First-principles data

LDA predicts that Au5Zn (R32) (remark: doubtful: it includes the strain energy of another functional's geometry) has a heat of formation of -0.1 eV per atom.